Computed values

Mn-Co-Bi compound Mn4CoBi2 [I4/mcm] by DFT (r2SCAN) => net spin moment 2.3 μ_B/atom